| Crystal | Symmetry | Theory | Isochoric specific heat at 298 K [J/(g K)] |
|---|---|---|---|
| Zr2TiNi4Sb4 | I-42m | r²SCAN | 0.269 |